HSE06 gives Mg on B's site next to a vacancy of N in BN (F-43m) (charge +1, spin 1/2, about C3v symmetry, nucleus: B with 4 N at 1.55 to 1.57 Å, 2.56 Å from the atom with the most spin, mean of 3 alike) (remark: the sign means little, as η is near 1) a nuclear quadrupole coupling constant of ¹¹B of -0.41 MHz and an asymmetry of the EFG tensor of 0.95.
r²SCAN on HSE06 geometries predicts that interstitial W in wurtzite GaN (P63mc) (charge +1, spin 1/2, about Cs symmetry) has a spin population summed over all Ga atoms of 0.16 electrons, a spin population summed over all N atoms of 0.25 electrons and a spin population summed over all W atoms of 0.59 electrons.
HISS predicts that an O vacancy with added F near the interface of amorphous La2O3 on amorphous SiO2 (1.8 Å into the amorphous La2O3 from interface 1) (remark: one site in one model; includes a wider rearrangement of the stack; involves a charge at which the stack's own anions bond to each other; an unsure charge correction; the same calculation in HSE06 missed its lab check) has a +3/+1 CTL referenced to the VBM of amorphous La2O3 of 1.87 eV.
PBEsol gives diffusion of the pair of substitutional Ti and a vacancy on Al sites along the (112)[1-10] symmetric tilt grain boundary in θ-CuAl2 (remark: not checked against measurements; the defect's lowest form includes an antisite, and might come apart; a path might leave an antisite behind; a lower path may exist) a migration energy barrier in the [1-10] direction of 1.97 eV, a migration energy barrier in the [11-1] direction of 1.97 eV, a lowest activation energy for migration along the boundary minus that in the bulk of 0.58 eV and a migration barrier in the easiest direction minus the bulk's, plus the segregation energy of -0.04 eV.
RPBE//r²SCAN+rVV10 gives the reaction OH(surface) + 1/2 Cl2(g) → Cl(surface) + 1/2 O2(g) + 1/2 H2(g) on hydroxylated monoclinic ZrO2 (001) slab, 7.5 bridging OH per nm², 1.9 OH per nm² replaced by Cl (surface unit cell of 1.07 nm²) (remark: not checked against measurements) a cumulative average reaction energy up to this coverage, starting from zero of 1.50 eV.
r²SCAN with semicore states gives an O atom (bonded to 1 In, 1 Ga and 2 Zn at 1.88 to 2.11 Å) in amorphous In-Ga-Zn-O (In:Ga:Zn = 2:3:1) (sample 7, generated by quenching, no defect introduced) (remark: such values missed their lab check; a learned potential made the glass) a ¹⁷O quadrupolar coupling constant C_Q of -1.37 MHz.
r2SCAN gives the hydrogen–oxygen-vacancy complex in the vicinity of the Si(001)–HfO2 interface (2.7 Å into amorphous HfO2 from interface 1, the upper Si(001) face against HfO2) (remark: one site in one model; a nearby site is lower; a lower state of another sort isn't counted; not checked against measurements) a dissociation energy for release of a free H atom, defect charge q = +1 in both initial and final states of 3.69 eV.
ωB97X-D3(BJ) gives the gas-phase ligand exchange SnCl2 + Si(CH3)3(N(CH3)2) → Sn(N(CH3)2)Cl + SiCl(CH3)3 a ΔS‡(298 K, 1 bar) relative to separated reactants on the singlet surface of -214.5 J/(mol K) and a zero-point energy correction to the activation enthalpy from separated reactants (singlet pathway) of 8.0 kJ mol⁻¹.
HISS + transition-state theory with a kT/h prefactor predicts that a non-defective Al–O bond near the amorphous Al2O3/1L-WSe2 interface (1.8 Å into the amorphous Al2O3 from interface 1, total charge 0, reaction: among the atoms of Al-O + H2, a step that breaks Al-O and H-H and forms Al-H, Al-O and O-H) (remark: one path at one site in one model; a more direct path may be much lower; an end point may not be fully relaxed; the path dips below its end; not checked against measurements) has a log10 of the ZPE-corrected reverse rate constant in s⁻¹ at 125 °C of 2.2 and a log10 of the ZPE-corrected reverse rate constant in s⁻¹ at 400 °C of 6.8.
r²SCAN+rVV10 gives a free-standing (101) film of 8 cation layers cut from polar orthorhombic (Pca21) Hf0.5Zr0.5O2 (polar axis c, Hf and Zr in alternate planes, 1×2 cell, with 1 × (O²⁻ added on the positive face and O²⁻ taken off on the negative face) per 74 Å² cell) (remark: not checked against measurements; the bare film is only metastable) an energy of the modified slab minus that of the bare slab, per pair of charges added to the faces of -1.335 eV and a change in ionization potential relative to the bare film (from the bulk VBM, averaged over both surfaces) of 0.08 eV.
optB86b-vdW on r²SCAN geometries gives substitutional Ir on the N site (Ir(N)) in niobium nitride (P-6m2) (element-rich limits at μ_i = μ_i(pure element) or where a vacancy formation energy reaches zero, other compounds neglected) (remark: not checked against measurements) an Ir impurity formation energy in the Nb-rich limit, referenced to bulk Ir of 6.82 eV and an Ir impurity formation energy in the N-rich limit, referenced to bulk Ir of 9.49 eV.
LAK ΔSCF on r²SCAN geometries gives an O atom (neighbours In at 2.16 Å (which has 6 O), In at 2.16 Å (6 O), In at 2.18 Å (6 O), In at 2.19 Å (5 O); 3.65 Å from the defect) at an O vacancy (charge +2; the missing O was bonded to 2 In and 1 Ga; nearest metals Ga at 2.1 Å, In at 2.4 Å, In at 2.4 Å, Zn at 2.9 Å and In at 3.5 Å) in amorphous In-Ga-Zn-O (In:Ga:Zn = 10:1:1) (remark: not checked against measurements; a learned potential made the glass; without the cell's charged background, about 0.2 eV higher per unit of positive charge) an oxygen 1s core-level binding energy minus its mean value in the film without defects of -0.24 eV.
ωB97M-V/C-PCM//B3LYP-D4 predicts that water attack facilitated by H2SO4(aq) on the SiN_x model cluster Si(OH)3-NH2 with rupture of the Si–N bond (reactants plus 3 explicit H2O, preformed etchant complex conc. 1 M, associative mechanism) (remark: this method missed its lab check) has a Gibbs free energy of the reactant complex relative to the separated reactants at 25 °C of -36.1 kJ mol⁻¹.
HSE06 on r²SCAN geometries predicts that a Zn atom (bonded to 4 O; 3.23 Å from the defect) at an O vacancy (charge +2; the missing O was bonded to 1 In and 2 Zn; nearest metals Zn at 2.0 Å, Zn at 2.1 Å, In at 2.3 Å, Zn at 3.2 Å and In at 3.6 Å) in amorphous oxide of In and Zn in the atomic ratio 5:1 (remark: such values missed their lab check; a learned potential made the glass) has a QCC C_Q for Zn-67 of 13.5 MHz.
ωB97X-D3(BJ) predicts that the product complex of the gas-phase protolysis Sc(Me-amd)3 + CH3OH → Sc(Me-amd)2(CH3O) + HMe-amd (singlet; HMe-amd: N,N'-dimethylacetamidine, Me-amd: N,N'-dimethylacetamidinate) has a Sc-N internuclear distance for the bond broken in going from reactants to products of 2.27 Å, a Sc–N Mayer BO (bond cleaved in the reaction) of 0.37, a H-O internuclear distance for the bond broken in going from reactants to products of 1.71 Å, a H–O Mayer BO (bond cleaved in the reaction) of 0.10, a r(Sc–O) for the bond made in the reaction of 1.98 Å and a Mayer bond order of the Sc–O bond formed in the reaction of 0.63.
r²SCAN ΔSCF on r²SCAN+rVV10 geometries predicts that a surface Ti atom (bonded to 5 O, and to O of the adsorbate; 1.3 Å below the adsorbate-free surface's top heavy atom) beside the adsorbed product of the step O-TiI3* + H2O → O-TiI2(OH)* + HI (earlier: TiI4 binds at O-H and loses I as HI) on hydroxylated (001) face of anatase-phase TiO2 bearing 4.7 terminal OH groups per square nanometer (adsorbed at an areal density of 0.78/nm²) (remark: its lab check passed, but had no case like this; the real surface's full reconstruction is left out; the product may have lower forms; less sure, as electrons probably drifted into a level that the hole pulls down; less sure for a transition metal in a compound) has a XPS chemical shift of Ti 2p3/2 from the substrate component of -0.20 eV and a final-state term of ΔE_B(Ti 2p3/2) relative to the substrate peak of -0.08 eV.
r²SCAN+rVV10 gives a capacitor at V = 0 (film: wurtzite Zn0.67Mg0.33O (0001), both electrodes: HfN (111) with N termination) (8-cation-plane alloy film, zigzag-chain minority-cation order, HfN (rock salt) strained to match, abrupt contacts, single-domain state, planes indexed from the contact P points away from) (remark: not checked against measurements; an electrode reconstructed) a plane-resolved DOS at E = E_F in cation plane no. 7 of 0.00025 per eV per cation and a plane-resolved DOS at E = E_F in cation plane no. 8 of 0.0019 per eV per cation.
DD-RSH-CAM predicts that interstitial P in Ge4Se3S (P-1) (an ordered alloy) (remark: a lower state may be missing; a charge may not be stable; a further charge may be stable; this method missed its lab check) has a highest stable charge q of 3 e.
r2SCAN gives an added boron atom in amorphous TiSi (in one cell, at the highest saddle of the easiest endless path, with nearby atoms Si 1.97, Si 1.98, Ti 2.14, Ti 2.15, Ti 2.45 Å away) (remark: a learned potential made the glass) a QTAIM charge on B of -1.89 e, an approximate partial molar volume of boron (per atom) of 11.8 Å³ and a displacement of the most displaced host atom (Ti) of 0.99 Å.
r2SCAN predicts that an O atom (neighbours Zn at 1.94 Å (which has 4 O), Zn at 2.00 Å (4 O), In at 2.11 Å (4 O), In at 2.11 Å (6 O); 2.87 Å from the defect) at an O vacancy holding two H (charge 0; as two H on metals; the missing O was bonded to 1 In and 2 Zn; nearest metals Zn at 1.9 Å, In at 2.1 Å, Zn at 2.1 Å, Zn at 2.8 Å and Zn at 3.0 Å) in amorphous In-Ga-Zn-O (In:Ga:Zn = 5:1:6) (remark: not checked against measurements; a learned potential made the glass; includes a lasting rearrangement of the glass; with the core hole its sign may differ) has an initial-state O 1s core-level binding energy shift relative to the O average in the defect-free film of -0.30 eV and a defect-induced initial-state shift in the O 1s binding energy of the same atom of -0.34 eV.
r2SCAN gives silver interstitial in amorphous Al2O3 (defect charge +1, E_F at mid-gap, mean over cells (lowest-energy site in each)) (remark: not checked against measurements; a learned potential made the glass; the glass settled further in some cells) a dissolution energy relative to bulk Ag of 1.69 eV and an incorporation energy relative to an isolated Ag atom of -1.18 eV.
r²SCAN+rVV10 gives an unsupported (111) nanosheet comprising 6 cationic layers of orthorhombic Pca21-HfO2 (P along c, 1 × (+OH⁻ positive face, +H⁺ negative face), 2 Y-for-Hf substitution and 1 V_O per 45 Å² surface cell, dopants in the inner middle layers) (remark: not checked against measurements; sensitive to the arrangement of H; its sign can depend on which middle layer the dopants took) a ΔE_vac(doped) − ΔE_vac(undoped) with ΔE_vac taken as positive minus negative polar face of 0.02 eV.
binary-encounter-Bethe (BEB) theory on Hartree-Fock orbitals with an ωB97M-V threshold gives gaseous InH(NH3) (name: amminehydridoindium) (remark: this method missed its lab check) a maximum total ionisation cross section by electron impact of 8.47 Å².
HSE06 ΔSCF predicts that an added F atom (bonded to 1 Al at 1.76 Å and 1 In at 2.28 Å with an angle of 134°; 0.4 Å into the amorphous Al2O3 from the interface) at an O vacancy with added H and F (charge +2; 0.1 Å into the amorphous Al2O3 from the interface) in a stack of a-Al2O3/a-InGaZnO4 stack (remark: atoms' shifts narrowly missed their lab check; one small model of the interface; includes a wider rearrangement of the stack) has a core-level F 1s binding energy (on a scale that puts the mean O 1s line of the amorphous Al2O3 at 531 eV, calibrated to one measured line of each element) of 686.76 eV.
HISS predicts that a Si-centred dangling bond with mixed Si₂O back-bonding near SiO2 on Si-strained Si0.75Ge0.25(001) (0.7 Å into the Si0.75Ge0.25 from interface 2, total charge +1, reaction: Si-H → bare Si + H on a nearby anion) (remark: one path at one site in one model; the same calculation in HSE06 missed its lab check) has a reverse reaction barrier of 0.12 eV.
rev-vdW-DF2 gives the reaction Ni(CH3CH(CH2)CH3)Cl* → Ni(CH3C(CH2)CH3)Cl* + H* on Al-terminated NiAl(100) (remark: this method puts whole depositions too far uphill; a bond is so stretched that an adsorbate may be little more than its pieces) an energy of reaction with all species adsorbed separately of -0.30 eV.
ωB97M-V/SMD//B3LYP-D4 with 12 explicit outer waters plus a DLPNO-CCSD(T) correction found without them gives the conversion of [Sb(OH)6]⁻ by C4H6O6 into [Sb(C4H4O6)(OH)4]⁻ plus 2 H2O in aqueous solution (ligand, in any protonation state: L-tartrate) (remark: not checked against measurements, and ωB97M-V/SMD's mean absolute error on binding constants is 2.5 log units) a log K at 25 °C of 8.7.
rev-vdW-DF2 on r²SCAN+rVV10 geometries gives one N2 molecule in amorphous MgAl2O4 (remark: not checked against measurements; a learned potential made the glass; in some cells a lower path may be missing, or what the saddle joins is unconfirmed, or the top is approximate, as no saddle converged, or the gas is partly an ion, which semilocal DFT favours) a permeation energy barrier ΔE_perm (top of the easiest pathway through the glass, with the free gas as zero), median value for 5 cells of 3.94 eV.
binary-encounter-Bethe (BEB) theory on G0W0 levels//ωB97X-D3(BJ) predicts that gaseous Hf(SiMe3)Cl3 (name: trichloro(trimethylsilyl)hafnium) (remark: not checked against measurements) has a maximum total ionisation cross section by electron impact of 27.8 Å² and a peak position of the electron-impact ionization cross section of 67 eV.
r²SCAN with HSE06 band edges gives interstitial Cr (Cr(i)) in zinc-blende ZnS (remark: a lower state may be missing) a ZPL (e⁻ capture at q = +2) of 2.46 eV, a relaxation energy for electron capture in charge state +2 of 0.88 eV and a FWHM at 300 K of the luminescence from electron capture by a centre of charge +2 of 0.52 eV.
r2SCAN gives substitutional Ga on the N site (Ga(N)) in tantalum nitride (P-62m) (remark: not checked against measurements; may not be converged with the cell's size) a dissolution energy of Ga with bulk Ga and N2 as reference states of 7.92 eV.
HSE06 on r²SCAN geometries predicts that an O atom (bonded to 1 Ga and 2 Zn; 3.63 Å from the defect) at interstitial H (charge -1; as a hydroxyl; nearest metals Zn at 2.3 Å, Zn at 2.3 Å, Ga at 2.4 Å, Zn at 2.4 Å and Zn at 2.6 Å) in amorphous oxide of Ga and Zn in the atomic ratio 1:5 (remark: such values missed their lab check; a learned potential made the glass; it may ionize in a larger cell; metals trap two of the electrons, and in HSE06 such forms are almost never as stable as charge +1) has a ¹⁷O quadrupolar coupling constant C_Q of 4.45 MHz.